First-principles data

formula  symmetry  method  calculated largest energy gap near the Fermi level [eV]  calculated gap between the highest occupied and lowest unoccupied levels [eV]
sodium lithium cobalt fluoride NaLi2CoF6  R3  DFT (PBEsol)  1.552  0.000